Calculated properties

## SrF2 surface with (111) orientation, reaction SrI* + F* + HI(g) → SrI2* + HF(g) at a top Sr atom (originally bonded to 7 F), lateral cell area of 1.29 nm²
HSE06-D3(BJ)//r²SCAN+rVV10 results
remark: not checked against measurements; a state may be metastable
reaction energy of the ligand's uptake: -0.32 eV

## fluorinated (-111) surface of monoclinic HfO2 with 18.3 F atoms per nm², reaction Hf(dmae)2* + F* + Hdmae(g) → Hf(dmae)3* + HF(g) (dmae = 2-dimethylaminoethoxide) at a top Hf atom (originally bonded to 6 F; already out on the surface, 6.3 Å from its lattice site), on a reconstructed surface, cell area 1.31 nm²
ωB97M-V//r²SCAN+rVV10 results
remark: not checked against measurements; crowded by its periodic images; includes a rearrangement of the surface; the surface has many rebuilt forms, and lower ones may exist; the surface is metastable, as it has a lower form
reaction energy of the ligand's uptake: 0.16 eV

## amorphous HfOF2, reaction Hf(acac)3* + F* + Hacac(g) → Hf(acac)4* + HF(g) at a top Hf atom (originally bonded to 6 F), lateral cell area of 1.39 nm²
RPBE//r²SCAN+rVV10 results
remark: not checked against measurements; a state may be metastable; crowded by its periodic images; one site of one small amorphous model
reaction energy of the ligand's uptake: 2.52 eV

## BaF2 surface with (111) orientation, reaction Ba(CH3)* + F* + Al(CH3)3(g) → Ba(CH3)2* + AlF(CH3)2(g) at a top Ba atom (originally bonded to 7 F), lateral cell area of 1.48 nm²
rev-vdW-DF2//r²SCAN+rVV10 results
remark: not checked against measurements
reaction energy of the ligand's uptake: 1.03 eV